{"compound": "NiGaSb", "space_group": "#166", "method": "PBEsol", "lowest zone-center optical phonon frequency (negative if imaginary) [cm⁻¹]": 70.21, "ρ_ph(300 K) in the ab plane [μΩ-cm]": 15.18, "phonon resistivity ρ_ph parallel to c at T = 300 K [μΩ-cm]": 14.81, "total EPC strength λ": 0.429, "mean free path of electrons at 300 K [nm]": 8.261}
{"compound": "PtB", "space_group": "#194", "method": "HSEsol", "density of states within about 0.2 eV of the Fermi energy [states/eV per atom]": 0.278, "average v_F [10⁵ m/s]": 8.156}
{"compound": "half-Heusler ZrCoBi", "method": "PBEsol", "remark": "without LO-TO splitting", "highest optical phonon frequency at Γ [cm⁻¹]": 223}
{"compound": "WV3N4", "space_group": "#25", "system": "at the lattice parameters of WMo3N4", "method": "HSE06", "density of states within about 0.2 eV of the Fermi energy [states/eV per atom]": 0.254}